First-principles data

Cu(100)-supported Zn6 cluster, before reaction with the surface by GGA-PBEsol (remark: the same calculation in r2SCAN+rVV10 missed its lab check; a larger cell may hold a lower, longer shape) => energy change on going from the flat-lying to the heaped or upright form 0.63 eV
H diffusion in bulk Ir by GGA-PBEsol (remark: the same calculation in r2SCAN missed its lab check) => hopping barrier of interstitial H 0.43 eV
amorphous SiO2 with one OH group per six Si atoms (Si36O75H6 model), one NO molecule, deepest energy well in a single cell, centered 3 Å from the closest atom of the undisturbed matrix, with a closest contact of 3.00 Å between N and O by PBE0-D3(BJ) on r2SCAN+rVV10 geometries (remark: not checked against measurements; the glass is a bond-switching model; the search can miss sites where the gas takes an electron or reacts) => solution energy (relative to the free gas, negative if bound) -0.26 eV
Pd2 Si1 in No. 189, interstitial magnesium (Mg_i) by PBEsol on r2SCAN geometries (remark: not checked against measurements) => solution energy of Mg relative to bulk Mg -0.04 eV
gaseous Si(CH2SiMe3)Cl3, name: trichloro(trimethylsilylmethyl)silane by binary-encounter-Bethe (BEB) theory on Hartree-Fock orbitals with an ωB97M-V threshold (remark: this method missed its lab check) => maximum total electron-impact ionization cross section 25.4 Å²
indium gallium oxide (amorphous, 2 In per 1 Ga), In atom (bonded to 6 O; 3.40 Å from the defect) at interstitial H (charge +1; as a hydroxyl; nearest metals In at 2.5 Å, Ga at 2.6 Å, In at 2.6 Å, Ga at 2.8 Å and In at 2.8 Å) by HSE06 on r2SCAN geometries (remark: such values missed their lab check, which had only other elements; a learned potential made the glass) => C_Q(¹¹⁵In) -210 MHz
Si, iron–gold complex (Fe_i–Au_Si), charge +1, spin 1, about Cs symmetry, nucleus: Au with 4 Si at 2.33 to 2.49 Å and 1 Fe at 2.59 Å, part of the defect, 2.59 Å from the atom with the most spin by HSE06 (remark: may be spin-contaminated) => Voronoi atomic spin population ρ -0.189 electrons, net s-electron spin within the atom's projector augmented-wave sphere 0.004 electrons, p-projected spin magnetization within the atom's PAW sphere -0.079 electrons, d contribution to the site's PAW-sphere spin magnetisation -0.063 electrons
Nb, vacancy–indium complex (V_Nb–In_Nb), at the global minimum of its migration energy profile by GGA-PBEsol (remark: a rival form or path lies close; this method missed its lab check) => V_rel -5.0 Å3
polar Pca2₁ ZrO2 with anion-site N at 3.12% and charge-compensating O vacancies at 1.56% of the O sites, pseudomorphic to the polar phase's (001) plane biaxially strained by 0%, adopting its own minimum-energy orientation, Zr32O61N2 cell by r2SCAN+rVV10 (remark: not checked against measurements) => shortest lattice parameter of the pseudocubic cell 5.064 Å, length of the middle pseudocubic axis 5.102 Å, longest pseudocubic lattice constant 5.266 Å
elementary step SiH2I2(ads) → SiHI2(ads) + H(ads) on CsCl-structured RuSi(110) terminated by both Ru and Si, at PF3 precoverage of 3.1 nm⁻², slab cell with a surface area of 0.97 nm² by r2SCAN+rVV10//rev-vdW-DF2 (remark: not checked against measurements; it may split as it lands) => ΔE of reaction with adsorbates at infinite separation -0.95 eV
amorphous In-Ga-Zn oxide (In:Ga:Zn = 2:1:3), In atom (bonded to 5 O; 3.03 Å from the defect) at an O vacancy holding two H (charge +2; as one H on metal and a hydroxyl; the missing O was bonded to 3 In and 1 Zn; nearest metals In at 2.1 Å, In at 2.1 Å, Zn at 2.5 Å, In at 2.6 Å and Zn at 3.2 Å) by HSE06 on r2SCAN geometries (remark: such values missed their lab check, which had only other elements; a learned potential made the glass; the sign means little, as η is near 1) => C_Q(¹¹⁵In) -184 MHz
aqueous cleavage of the Zn-O bond of Zn(OH)(H2O)2-OZn(OH)(H2O)2 (a cluster model of an oxide of In, Ga, Zn or Sn, such as IGZO or ITO) by NH2OH (by its O), extra explicit waters: 3, etchant: 1 M, path: new group binds to the metal first by ωB97M-V/SMD//B3LYP-D4 (remark: this method missed its lab check; includes the metal's uptake of water; the metal may hold too few waters; forms with a further bridge, which can be much lower, were left out) => electronic energy of TS2 (Zn-O bond cleavage) relative to the separated reactants -54.1 kJ/mol, ΔE_elec of the product complex vs. separated reactants -67.5 kJ/mol
interstitial O in loosely packed, low-density amorphous InGaZnO4 (4.75 g/cm³), site hosting a peroxide (O₂²⁻) unit at defect charge 0, one O lying 2.17 and 2.25 Å from two In atoms, the other 2.09 Å from Zn and 2.16 Å from In by DD-PBE0 (remark: a learned potential made the glass; not checked against measurements, and a related check on crystals missed; a single hole may be bound too weakly; one site in one model; includes a lasting rearrangement of the glass) => U_eff -1.34 eV
Mo1 P1 in No. 187, tin diffusion via vacancies, replacing molybdenum, with a molybdenum-site vacancy as its partner by optB86b-vdW on r2SCAN geometries (remark: the same calculation in r2SCAN missed its lab check; a structure wasn't relaxed in its final electronic state; an upper bound) => E_a for diffusion at constant c_v 3.22 eV
gallium zinc oxide (amorphous, 5 Ga per 1 Zn), O atom (bonded to 3 Ga; to 3 Ga and 1 Zn without the defect; 3.18 Å from the defect) at interstitial H (charge -1; as a hydroxyl; nearest metals Ga at 2.4 Å, Ga at 2.5 Å, Ga at 2.6 Å, Ga at 3.1 Å and Ga at 3.2 Å) by r²SCAN (remark: not checked against measurements; a learned potential made the glass; metals trap two of the electrons; includes a lasting rearrangement of the glass; without the cell's charged background, about 0.2 eV higher per unit of positive charge; with the core hole its sign may differ) => ΔE_B(O 1s, initial state) with respect to the pristine-film O average 0.10 eV, initial-state chemical shift of the O 1s XPS binding energy from the same atom's defect-free value 0.22 eV
OH-terminated α-cristobalite SiO2(101) with 4.9 OH nm⁻² as single silanols, reaction Y-O-H* + LaCp3 → Y-O-La(C5H5)2* + CpH (next cycle's ligand exchange; following O-H* + YCp3 → O-Y(C5H5)2* + CpH and then O-Y(C5H5)2* + H2O → O-Y(C5H5)(OH)* + CpH and then O-Y(C5H5)(OH)* + H2O → O-Y(OH)2* + CpH; the grafted Y is bonded to three O and one OH of the surface), A_cell = 1.63 nm² by rev-vdW-DF2//r2SCAN+rVV10 (remark: r2SCAN+rVV10 missed its lab check on barriers; a surface group had already gained or lost an atom, unlike in the equation; the starting fragment isn't quite the equation's) => E_a (from the adsorbed state) 1.02 eV, E_TS relative to the separated reactants -0.76 eV, reverse activation barrier E_a,r with respect to the adsorbed products 0.19 eV, overall E_a (max. rise from any state to a later state, incl. desorption) 1.53 eV
β-Ga2O3 in No. 12, gold atom occupying a gallium lattice site (Au_Ga), charge +1, spin 1/2, on the Ga site with 6 O at a mean 2.00 Å, about C1 symmetry, nucleus: Ga with 6 O at 1.91 to 2.19 Å, 3.17 Å from the atom with the most spin by r2SCAN on HSE06 geometries => ⁶⁹Ga quadrupolar coupling constant C_Q 16.3 MHz, Voronoi atomic spin population ρ -0.002 electrons
Ga1 P1, vacancy–cadmium complex (V_P–Cd_Ga), charge +1, spin 1/2, about Cs symmetry, nucleus: P with 4 Ga at 2.36 Å, 5.79 Å from the atom with the most spin, mean of 2 alike by PBEsol on HSE06 geometries (remark: this charge is never the stable one) => Voronoi atomic spin population ρ 0.005 electrons
InP(110) + 10.9 H/nm² (adsorbed on the bare surface), 1.47 nm² slab cell by r2SCAN+rVV10 (remark: a rebuilt layer, which a real surface needn't reach; from a provisional projection) => back-bond strength as mean ICOHP after modification, intact In–P bonds of surface In bonded to 1 added H -4.14 eV
2H-WS2 (P63/mmc) doped on the S site to I/(I + S) = 6.25% (2.3×10²¹ cm⁻³), bulk layered host at its undoped r2SCAN+rVV10 lattice constants, regularly spaced neutral dopants, without spin-orbit effects by r2SCAN on r2SCAN+rVV10 geometries (remark: the same calculation in HSE06 missed its lab check) => calculated change in E_g on adding as many electrons to the undoped host in jellium -0.011 eV
Al(CH3CH(CH2)CH3)3 adsorbed on Al-terminated RuAl(100) precovered with 1.9 acac per nm², 1.61 nm² cell, acac: acetylacetonate by r2SCAN+rVV10//rev-vdW-DF2 (remark: the same calculation in rev-vdW-DF2 missed its lab check on clean surfaces; it binds differently on the clean surface) => adsorption energy relative to that on the clean surface (positive = destabilized) 0.08 eV
a bilayer of α-In2Se3-type Ga2Te3 (fourfold side down) on α-In2Se3-type Ga2Te3 (fourfold side up) sliding from AcBbA BcCaB to AcBbA CaAbC stacking, sites lettered from the bottom, anions in capitals by HSE06-D3(BJ) on r2SCAN+rVV10 geometries (remark: not checked against measurements; a layer's own planes slip at some shifts, so it may keep its form only by symmetry) => change in the electrostatic potential jump, upper minus lower vacuum 69.6 mV, switchable out-of-plane polarization P_2D (half the absolute change in dipole per area) 0.308 pC/m
W in No. 229, ordered alloy with magnesium at a site fraction x = 1/16 on the tungsten sublattice, W15Mg (Pm-3m), neutral cell, [100] uniaxial tension with lateral and shear stresses relaxed by r²SCAN => volume strain ε_V in tension at ε = 15% 4.9 %, volume strain ε_V in tension at ε = 17.5% 5.2 %, volume strain ε_V in tension at ε = 20% 5.2 %
Si vacancy near the interface of nitrided SiO2 on Si0.75Ge0.25(110) strained to Si, Si0.75Ge0.25 side of interface 1, d = 8.5 Å, NN = 3 Ge + 1 Si by TASK (remark: one site in one model; shallow levels aren't counted) => energetically favoured charge state with E_F at the top of the Si0.75Ge0.25 valence band 0.00 e, equilibrium charge state with E_F at the conduction band edge of Si0.75Ge0.25 -2 e